Calculated properties

rev-vdW-DF2 on r²SCAN+rVV10 geometries run on Rh single atom on defective free-standing 1H-MoSe2 monolayer with a four-atom vacancy (1 Mo + 3 neighbouring Se) cut from the upper side (remark: not checked against measurements; leaving the opening costs more) finished: crossing barrier from the upper face to the lower face, with the landed adatom as initial state = 0.85 eV, through-sheet diffusion barrier from below, starting at the landing site = 0.85 eV
PBEsol run on magnesium- and germanium-codoped wurtzite AlN, with 4.17% and 4.17% of cation sites occupied, respectively, stress-free, one quasi-random Al44Mg2Ge2N48 cell, single domain (remark: not checked against measurements) finished: e33 = 1.55 C m⁻², e31 = -0.63 C m⁻², e15 = -0.35 C m⁻², piezoelectric stress constant e31,f of a clamped thin film = -1.10 C m⁻²
transition-state theory on optB88-vdW//r²SCAN+rVV10 run on clean ruthenium (0001) surface, reaction C6H13S* → C6H13* + S* at a full inhibitor layer of hexanethiol (bound by HexSH → C6H13S* + ½ H2; 5.7 per nm²), 1.57 nm² cell (remark: r2SCAN+rVV10 missed its lab check on layers' densities and losses) finished: forward activation energy from the Arrhenius equation at 250 °C = 0.63 eV, log10 of the forward reaction rate constant in s⁻¹, T = 250 °C = 7.2, log10(r_fwd / s⁻¹) per site at 250 °C, reverse reaction neglected = 7.2
a collision-limit estimate on CCSD(T)//PBE0-D3(BJ) run on the gas-phase reaction GaMe(NH2)2 → Ga(NH2)2 + Me (remark: not checked against measurements; a structure keeps a stray imaginary mode) finished: log10 of an upper bound on the high-pressure rate constant in s⁻¹ at 200 °C = -19.3, log10 of an upper bound on the high-pressure rate constant in s⁻¹ at 300 °C = -12.9, log10 of an upper bound on the high-pressure rate constant in s⁻¹ at 400 °C = -8.4
r²SCAN on PBEsol geometries run on nickel monosilicide (space group Pnma), randomly located carbon interstitial defects (C_i), 3.1 per 100 lattice sites, begun on the site that a DFT search chose (remark: the interstitials may not be on their most stable site) finished: density of states at the Fermi level = 0.28 states/(eV atom)
PW6B95-D3(BJ)//ωB97X-D3(BJ) run on reaction HfF4(g) + SiH2Cl2(g) → Hf(SiHCl2)F3(g) + HF(g) (remark: not checked against measurements) finished: ΔH_rxn at 298 K = 210.5 kJ/mol
r²SCAN+rVV10//rev-vdW-DF2 run on reaction Pt(acac)2(g) + 3 SiH2Cl2(g) → PtSi(s) + 2 CH3C(O)CHCCH2(g) + 2 SiCl2(g) + H2(g) + 2 HCl(g) + 2 H2O(g), acac: acetylacetonate (remark: this method missed its lab check, putting depositions too far uphill) finished: electronic energy of reaction = 6.10 eV, reaction free energy ΔG(T = 200 °C, pi = 1 bar for each gas) = 1.93 eV, reaction free energy ΔG(T = 300 °C, pi = 1 bar for each gas) = 1.12 eV, reaction free energy ΔG(T = 400 °C, pi = 1 bar for each gas) = 0.32 eV
r²SCAN+rVV10 run on amorphous Al2O3 with a surface OH density of 7.2 nm⁻², C atom (bonded to H, 2 C and Hf; one of 10 alike) of intact adsorbed HfCp2Cl2, coverage 0.90 per nm² (remark: one small patch, and a learned potential made the glass; the surface is metastable, as it has a lower form) finished: d_C-H = 1.08 Å, min. C-C bond distance = 1.41 Å, longest C–C bond = 1.42 Å, d_C-Hf = 2.53 Å, vertical offset Δz from the highest non-H atom of the pre-adsorption surface = 2.4 Å
r²SCAN+rVV10//rev-vdW-DF2 run on reaction of adsorbed WO2Cl2 with adsorbed SiH3 to form adsorbed WO2Cl and SiH3Cl on W(110) (remark: this method puts whole depositions too far uphill; a pose with a barely broken bond is lower) finished: reaction energy for separately adsorbed reactants and products = 0.08 eV
optB88-vdW//r²SCAN+rVV10 run on clean copper (111) surface, reaction HfCp(NMe2)3 → Hf(C5H5)(NMe2)2* + NMe2* (HfCp(NMe2)3 = (cyclopentadienyl)tris(dimethylamido)hafnium) at a full inhibitor layer of HCOOH (bound by HCOOH → CHO2* + ½ H2; 6.7 per nm²), 1.48 nm² cell (remark: not checked against measurements; a lower path may exist; a surface atom is drawn up, over an unknown barrier; from a constrained structure, not a true saddle; the inhibitors move aside, over an unknown barrier) finished: transition-state energy referenced to the reactants at infinite separation = 0.75 eV, activation barrier relative to the adsorbed state = 1.90 eV, ΔE‡ shift of the TS level by the inhibitor (inhibited − uninhibited, best site on each) = 1.15 eV
scalar-relativistic PBE0 run on single gas-phase pair of neutral Cr and Mo atoms, lowest electronic state found, relative to the separate atoms (remark: not checked against measurements) finished: interatomic potential at 1.2 Å = 30.06 eV, interatomic potential at 1.3 Å = 15.91 eV, interatomic potential at 1.4 Å = 7.845 eV, interatomic potential at 1.5 Å = 3.561 eV, interatomic potential at 1.6 Å = 1.317 eV, interatomic potential at 1.8 Å = -0.425 eV
ωB97X-D3(BJ) run on gaseous S(OH)⁺, triplet, cation of: hydroxosulfur finished: ω_1 (harmonic, 3 modes in ascending order) = 861 cm⁻¹, ω_2 (harmonic, 3 modes in ascending order) = 1109 cm⁻¹, ω_3 (harmonic, 3 modes in ascending order) = 3596 cm⁻¹
PBEsol run on tetragonal (P42/nmc) HfO2 with Sc on 6.25% of the cation sites, compensating vacancies on 1.56% of the O sites and uncompensated vacancies on 3.12% of the O sites, stress-free, one quasi-random Hf30Sc2O61 cell (remark: not checked against measurements; the tetragonal cell is distorted, and is tetragonal only on average) finished: mean high-frequency relative permittivity = 5.52
LAK on r²SCAN geometries run on amorphous In-Zn oxide (In:Zn = 2:1), O atom (bonded to 4 In; 2.78 Å from the defect) at an O vacancy holding one H (charge +1; as H on metal; the missing O was bonded to 3 In; nearest metals In at 2.0 Å, In at 2.1 Å, In at 2.8 Å, In at 3.3 Å and In at 3.7 Å) (remark: such values missed their lab check; a learned potential made the glass) finished: ¹⁷O quadrupolar coupling constant C_Q = -1.39 MHz
RPBE//rev-vdW-DF2 run on Mo(NH)I4/β-Mo2N(001) (mixed Mo/N termination) (remark: the same calculation in rev-vdW-DF2 missed its lab check; a pose with a barely broken bond is lower; close to its periodic image, so may depend on the cell's size; some starts fell apart, so it may be short-lived) finished: formation energy ΔEf with respect to solid molybdenum and gaseous HI, NH3 and H2 = -4.66 eV
PBEsol + Kubo-Greenwood run on ruthenium monoaluminide (space group Pm-3m), randomly distributed Cu_Ru substitutional defects, 2.8 per 100 lattice sites, or 6% of the Ru sites, atoms at rest, averaged over directions (remark: not checked against measurements) finished: residual resistivity ρ0 = 11.8 μΩ-cm, ratio of residual resistivity ρ0 to defect content = 4.2 μΩ cm per % of sites
r²SCAN + a Boltzmann size-effect model run on CaNi2P2 (space group I4/mmm), averaged over orientations, single crystal with fully diffuse surfaces (remark: not checked against measurements; its bulk resistivity comes from a calculation that missed its lab check) finished: ρ(295 K) of a square wire, w = h = 5 nm = 40.7 μΩ-cm, ρ(295 K) of a square wire, w = h = 10 nm = 28.0 μΩ-cm, ρ(295 K) of a square wire, w = h = 20 nm = 21.4 μΩ-cm, ρ(295 K) of a square wire, w = h = 50 nm = 17.4 μΩ-cm
PBE0-D3(BJ) run on gas-phase reaction GeCp2 + H2O → GeCp(OH) + CpH (remark: not checked against measurements; the barrier from the reactants' complex may be much higher) finished: ΔH‡ (298 K), one step, relative to separated reactants = 42.2 kJ/mol, activation entropy at 298 K and 1 bar for a single step, relative to separated reactants = -162 J/(mol K)
HSE06-D3(BJ)//r²SCAN+rVV10 run on OH-terminated amorphous SiO2 (4.1 OH nm⁻²), reaction [C11H19O2]* + Ru(tmm)(CO)3 → [C11H19O2]Ru(tmm)(CO)2* + CO (Ru(tmm)(CO)3 = tricarbonyl(trimethylenemethane)ruthenium) at a full inhibitor layer of 2,2,6,6-tetramethyl-3,5-heptanedione (enol) (bound by Hthd + OH* → C11H19O2* + H2O; 1.4 per nm²), 1.45 nm² cell (remark: not checked against measurements; an unconfirmed saddle; one patch of a glass that a learned potential made; the reference layer relaxed to a lower form; the slab has a lower form) finished: transition-state energy referenced to the reactants at infinite separation = 1.99 eV, activation barrier relative to the adsorbed state = 2.55 eV
r2SCAN run on titanium at the coincidence-lattice interface of rhodium (111) with the (0001) face of β-phase Si3N4, substituting for Rh 0.8 Å from the interface plane, one solute atom per 1.56 nm², matched at 25:3 surface cells, rotated by 30°, Si3N4 strained by 2% and 2% (remark: not checked against measurements; an idealized interface, with no sites tried inside the Si3N4) finished: segregation energy relative to a substitutional site in bulk Rh (negative = favorable segregation) = -0.43 eV
HSE06-D3(BJ)//r²SCAN+rVV10 run on H-precovered In0.25Ga0.75N(0001), reaction site excepted, reaction NH3(g) + CH3* → NH2* + CH4(g) (exchange with a surface group; the molecule's H atom bonds to the surface group's C atom, and the rest of the molecule stays on the surface) at a surface Ga atom, H on three top atoms in four, a neighbouring Ga bears H, 1.11 nm² cell (remark: not checked against measurements; one random arrangement of the alloy) finished: Ea from the adsorbed state = 1.54 eV, apparent barrier referenced to separated reactants = -0.23 eV, reverse barrier from the adsorbed products = 0.43 eV
rev-vdW-DF2 run on solid In(C15H22BN6) (C15H22BN6 has SMILES Cc1cc(C)n([BH-](n2nc(C)cc2C)n2nc(C)cc2C)n1), molecular crystal, space group Pnma, 4 formula units per primitive cell finished: ρ = 1.548 g/cm3, smallest lattice constant = 7.698 Å, second-smallest lattice parameter, median(a, b, c) = 13.326 Å, longest lattice parameter = 17.234 Å
r²SCAN+rVV10 run on single Sc atom on freestanding monolayer h-BN with a divacancy, where it lands (remark: this method missed its lab check) finished: atom–sheet distance, measured from the sheet's mid-plane = 1.13 Å
r2SCAN run on In-site-doped InAs (F-43m) with 2.8×10²⁰ Zn atoms per cm³ (1.56% of that sublattice), periodic array of neutral dopants, at the undoped r2SCAN+rVV10 lattice (remark: not checked against measurements) finished: change in the hole Fermi energy due to spin-orbit coupling (measured down from the valence band edge, rigid-band undoped host, same hole count) = 0.083 eV